thermal ALD of NiSi on Ni/Si-terminated NiSi(010) (axes b < a < c) from Ni(CO)4, then SiH4 (doses: 10 Pa for 2 s then 100 Pa for 10 s, with 5 s purges) was studied in a mean-field microkinetic model on optB88-vdW//rev-vdW-DF2 (worse than guessing on published processes) (remark: this model missed its lab check; growth from the precursor alone may be false; the model has no sink for the precursor's carbon, so any that stays limits growth; saturation is unsure, as dense layers rebuild the surface; unlimited, CVD-like growth from an endless supply of gas, off the film's composition, with solid C favoured; the amount may depend on the film's assumed reach), where its net Ni loading per cycle at T = 100 °C equals 55 atoms/nm² and its net Si loading per cycle at T = 100 °C equals 91 atoms/nm². nickel thermal ALD on the Ni(111) surface by alternating Ni(CO)₄ and NH₃ pulses (doses: 10 Pa for 2 s then 100 Pa for 10 s, with 5 s purges) was studied in a mean-field microkinetic model on rev-vdW-DF2 (worse than guessing on published processes) (remark: this model missed its lab check; may miss an oxide, with no Hubbard U; the model has no sink for the precursor's carbon, so any that stays limits growth; saturation is unsure, as dense layers rebuild the surface; unlimited, CVD-like growth from an endless supply of gas, with solid C favoured), where its net Ni loading per cycle at T = 300 °C equals 120000 atoms/nm². Within a mean-field microkinetic model on rev-vdW-DF2 (worse than guessing on published processes), thermal ALD of Ni2Si on Ni-terminated δ-Ni2Si(100) (axes b < a < c) from Ni(CO)4, then Si2Cl6, then H2 (doses: 10 Pa for 2 s then 100 Pa for 10 s then 100 Pa for 10 s, with 5 s purges) (remark: this model missed its lab check; growth from the precursor alone may be false; the model has no sink for the precursor's carbon, so any that stays limits growth; unlimited, CVD-like growth from an endless supply of gas, off the film's composition, with solid C favoured) is found to have a net Ni loading per cycle at T = 200 °C of 51000 atoms/nm².